| crystal | symmetry | functional | result |
|---|---|---|---|
| Cu2HfI6 (0001) surface | P-3 | r2SCAN+rVV10 | γ_surf 0.12 J m-2 |
| (NH4)3RbSn4Cl12 | P1 | DFT-HSE06 | calculated electronic band gap 4.03 eV |